First-principles data

crystal & symmetry & case & theory & result \\
\hline
Hf2VN3 & P-3m1 & neutral N vacancy (Vac_{N}) (next to 6 Hf), 24-atom cell & hybrid DFT (HSE06) & density of states within about 0.4 eV of the Fermi level 0.279 states/eV per atom; spin polarisation near the Fermi level 31.59 %; net spin moment of the cell 9.121 μB; largest spin moment on one atom 2.103 μB \\
Sn3Ge2 & Cm & Si substituting for Ge (next to 4 Ge and 4 Sn), 25% Si & WC & density of states within about 0.4 eV of the Fermi level 0.449 states/eV per atom \\
Sc4AuGa3 & P4/mmm & - & DFT (r2SCAN) & density of states within about 0.4 eV of the Fermi level 0.604 states/eV per atom \\
Ba2Ir3O9 & I23 & Y substituting for Ba, 1 in 4 & DFT (r2SCAN) & density of states within about 0.4 eV of the Fermi level 0.603 states/eV per atom \\
Ba3Pt7B2 & C2/m & - & hybrid DFT (HSE06) & density of states within about 0.4 eV of the Fermi level 0.214 states/eV per atom \\
Au2Ag2GaSn7 & Cm & close pair & rev-vdW-DF2 & density of states within about 0.4 eV of the Fermi level 0.427 states/eV per atom \\
Ag13In2 & P-1 & - & DFT (PBEsol) & density of states within about 0.4 eV of the Fermi level 0.277 states/eV per atom; shear modulus (Hill average) 30.85 GPa; Young's modulus (Hill average) 84.71 GPa; Poisson's ratio (Hill average) 0.373; longitudinal speed of sound in a polycrystal 3.812 km/s; transverse speed of sound in a polycrystal 1.716 km/s \\
ZrTiSe4 & P2/m & Ge substituting for Se (next to 2 Ti and 1 Zr), 1 in 16 & DFT (LDA) & density of states within about 0.4 eV of the Fermi level 0.421 states/eV per atom \\